We ran ωB97M-V/SMD//B3LYP-D4 with no outer waters on [Ba(C2H5O7P2)(H2O)6]⁻ in aqueous solution (distorted dodecahedral, singlet, ligand bound by 2 phosphoryl O, protonated at alcohol O and phosphoryl O; ligand, in any protonation state: 1-hydroxyethane-1,1-diphosphonate) and found that its Ba partial atomic charge (IAO) is 1.82 e, its IAO charge on the 1-hydroxyethane-1,1-bisphosphonate ligand is -2.71 e, its mean IAO charge of the aqua ligands is -0.02 e and its q_IAO(most positive H) is 0.423 e.